According to HSE06, a neutral vacant Ti site (VTi) in a sheet of ZrTi2Sn2Se10 (zirconium titanium tin selenide) (30-atom supercell) (remark: doubtful: the moment doesn't fit the electron count, so bands are partly filled on this k-mesh) has a calculated largest gap near E_F of 0.471 eV, a calculated occupied-unoccupied gap of 0.000 eV, a net μ_spin per cell of 1 μB and a maximum site-projected spin moment of 0.295 μB.
According to HSE06+D3(BJ), In5Ga3Te2Se6 (space group P3m1) has a calculated largest gap near E_F of 0.836 eV and a calculated occupied-unoccupied gap of 0.836 eV.
According to PBE0@PBE, Mo2SSe3 (space group P3m1) has a calculated largest gap near E_F of 1.898 eV and a calculated occupied-unoccupied gap of 1.898 eV.
According to HSE06, Mn substituting for Ca in CaWO4 (space group I41/a) (25% Mn) has a calculated largest gap near E_F of 5.360 eV, a calculated occupied-unoccupied gap of 5.360 eV, a net μ_spin per cell of 5 μB and a maximum site-projected spin moment of 4.623 μB.